r2SCAN gives Cs2Sr2(CO3)3 (I213) a frequency of the strongest Raman-active phonon of 1084 cm^-1, a Raman peak area percent (strongest line) of 26, a scattering efficiency of the strongest Raman-active phonon of 34 ×10⁻⁹ per cm per sr, a Raman efficiency (total) of 130 ×10⁻⁹ per cm per sr and an average electronic dielectric constant of 2.64.
r2SCAN predicts that Ag₂GeTeO₆ (P-31c, #163) (at 600 K) has a third- to second-order force ratio F3/F2 in percent at classical thermal displacements of 20, a Γ_4ph as a percentage of Γ_total for heat-carrying phonons of 18 and a percentage of κ_lat carried by phonon coherences of 35.
r2SCAN+rVV10 gives H5As3O10 (P-1) a Δa/a0 in percent at a ΔV/V0 of 1% of 0.13, a relative change in lattice constant b (%) for a volume expansion of 1% of 0.31 and a Δc/c (%) per 1% ΔV/V of 0.47.
r2SCAN gives Co₂Al₉ (P2₁/c, #14) a mean on-site interatomic force constant (IFC) for Co of 205 N/m and a mean on-site interatomic force constant (IFC) for Al of 120 N/m.